DFT results

compound; symmetry; method; enthalpy of mixing ΔH_mix from the P63mc end members K6ZnSe4 and Cs6ZnSe4 [meV per atom]
cesium potassium zinc selenide (Cs3K3ZnSe4); #186; DFT (PBE); 17.86